First-principles data

Calculations on the (110) surface of LiAsSe2 in C2/m (5.4 Å film) with r2SCAN yield an electron affinity of 4.61 eV.